crystal  symmetry  theory  result
Rb2Np3O8(TeO3)2  P-1, triclinic  r2SCAN+U  highest spin moment in any atom-centred sphere 0.84 μ_B
MnFeIrAl  F-43m  r²SCAN  highest spin moment in any atom-centred sphere 3.45 μ_B; energy difference E_non-AM − EAM between the most stable non-altermagnetic and altermagnetic orders -31 meV per magnetic atom
antiperovskite Mn3RhN  -  r²SCAN  highest spin moment in any atom-centred sphere 3.17 μ_B
vanadium disulfide  Fmm2, orthorhombic  r2SCAN+rVV10  highest spin moment in any atom-centred sphere 0.92 μ_B
KCoRhSe3  P2_1/m, monoclinic  r²SCAN  highest spin moment in any atom-centred sphere 2.17 μ_B
LiNpICl4  C2/m  r2SCAN+U  highest spin moment in any atom-centred sphere 2.88 μ_B
TaFePt6  P4/mmm  r²SCAN  highest spin moment in any atom-centred sphere 3.58 μ_B
TlPd2F5  Imma, orthorhombic  r²SCAN  highest spin moment in any atom-centred sphere 1.35 μ_B; average spin splitting within 1 eV below the valence band maximum 0.047 eV; avg. spin splitting (CBM to CBM + 1 eV) 0.085 eV; energy difference E_non-AM − EAM between the most stable non-altermagnetic and altermagnetic orders 1.3 meV per magnetic atom
BaMo2F8  Immm, orthorhombic  r2SCAN+U  highest spin moment in any atom-centred sphere 1.69 μ_B
CoC4N2H4Cl2  Cmmm, orthorhombic  r2SCAN+rVV10  highest spin moment in any atom-centred sphere 2.55 μ_B
SrCu(SO4)2  P-1, triclinic  r2SCAN+U  highest spin moment in any atom-centred sphere 0.78 μ_B
Zn2PaI8  C2/m, monoclinic  r2SCAN+rVV10  highest spin moment in any atom-centred sphere 1.02 μ_B
chrome carbide  Cmcm, orthorhombic  r²SCAN  highest spin moment in any atom-centred sphere 1.16 μ_B
MnMoN2  P6_3/mmc, hexagonal  r²SCAN  highest spin moment in any atom-centred sphere 3.92 μ_B; energy difference E_non-AM − EAM between the most stable non-altermagnetic and altermagnetic orders -148 meV per magnetic atom
Cs3Mo2I9  P63/mmc  r2SCAN+U+rVV10  highest spin moment in any atom-centred sphere 2.48 μ_B; energy difference E_non-AM − EAM between the most stable non-altermagnetic and altermagnetic orders -4.5 meV per magnetic atom
Cr2IrB2  Cmcm, orthorhombic  r²SCAN  highest spin moment in any atom-centred sphere 2.25 μ_B; energy difference E_non-AM − EAM between the most stable non-altermagnetic and altermagnetic orders -105 meV per magnetic atom
CoRh12Pt3  P4/mmm, tetragonal  r²SCAN  highest spin moment in any atom-centred sphere 2.30 μ_B
ScTiZn2  P4/mmm  r²SCAN  highest spin moment in any atom-centred sphere 0.75 μ_B
TaFeB2  Pnma, orthorhombic  r²SCAN  highest spin moment in any atom-centred sphere 2.07 μ_B; average spin splitting within 1 eV below the valence band maximum 0.082 eV; avg. spin splitting (CBM to CBM + 1 eV) 0.070 eV; maximum spin polarisation of the current 6 %; energy difference E_non-AM − EAM between the most stable non-altermagnetic and altermagnetic orders 54 meV per magnetic atom
AgCrSnSe3  Cmcm, orthorhombic  r²SCAN  highest spin moment in any atom-centred sphere 2.94 μ_B; energy difference E_non-AM − EAM between the most stable non-altermagnetic and altermagnetic orders -1.4 meV per magnetic atom
Cs3Ce2SnS6  C2/m  r2SCAN+rVV10  highest spin moment in any atom-centred sphere 0.56 μ_B
ScFeRh4Ga2  P4/mmm, tetragonal  r²SCAN  highest spin moment in any atom-centred sphere 3.39 μ_B
Zr4CoCu  P4/mmm  r²SCAN  highest spin moment in any atom-centred sphere 1.54 μ_B
Ag2FeSnS4  I-42m, tetragonal  r²SCAN  highest spin moment in any atom-centred sphere 3.27 μ_B